Task: estimate the r²SCAN on r²SCAN+rVV10 geometries result for P3̅m1 HfS<sub>2</sub> with V at 6.2×10²⁰ cm⁻³ on 4.17% of Hf sites (periodically doped bulk layered solid, neutral dopants, cell held at the pristine r2SCAN+rVV10 size and shape, no spin-orbit interaction) (remark: not checked against measurements).
Answer: calculated mean energy of the second-lowest majority-spin V d level in the gap (above the valence band edge) 0.64 eV, calculated bottom of the second-lowest majority-spin V d level in the gap (above the valence band edge) 0.60 eV, calculated top of the second-lowest majority-spin V d level in the gap (above the valence band edge) 0.66 eV, filling of the second-lowest majority-spin V d level in the gap 0.0 % and share on V of the second-lowest majority-spin V d level in the gap 78 %

Task: estimate the LAK on r²SCAN geometries result for 4H-SiC (P63mc) doped with vanadium to 1.3×10²¹ cm⁻³ (2.78% of the silicon sites) (ordered array of neutral impurities on quasi-cubic (k) sites, 4 nearest-neighbor C, pure host's r2SCAN lattice, local symmetry C<sub>1h</sub>, spin-orbit coupling neglected) (remark: not checked against measurements; another form is close in energy, and other methods may prefer it).
Answer: calculated mean energy of the second-lowest majority-spin V d level in the gap (above the valence band edge) 2.07 eV, calculated bottom of the second-lowest majority-spin V d level in the gap (above the valence band edge) 1.98 eV, calculated top of the second-lowest majority-spin V d level in the gap (above the valence band edge) 2.11 eV, filling of the second-lowest majority-spin V d level in the gap 0.0 % and share on V of the second-lowest majority-spin V d level in the gap 85 %